- single Pt adatom on Cu(110) with both in-plane lattice constants reduced by 3%: transition-state theory on RPBE with r2SCAN+rVV10's prefactor (remark: not checked against measurements; the adatom is metastable, as it's lower once it enters or rearranges the surface; the prefactor is assumed, and may be tenfold off; only a scale, as the barrier is under 3 kT) rate per path of exchange with a surface atom (400 °C) 1.3e+11 s⁻¹